First-principles data

r2SCAN+rVV10 gives an N vacancy with added H near the interface of h-BN on monolayer MoS2 (1.8 Å into the h-BN from interface 1) (remark: one site in one model; includes a wider rearrangement of the stack; its depth differs with its charge; not checked against measurements) a binding energy (positive if bound) relative to interstitial H 3.6 Å into the h-BN (Fermi level at mid-gap of monolayer MoS2) of 0.43 eV and a binding energy (positive if bound) relative to interstitial H 3.6 Å into the h-BN (Fermi level at the CBM of monolayer MoS2) of 2.16 eV.